First-principles data

Calculations on a neutral Si vacancy in hexagonal niobium disilicide (space group P6222) (removed Si referred to the pure element) with PBEsol on rescaled r2SCAN geometries (remark: not checked against measurements) yield a formation energy of 2.8 eV.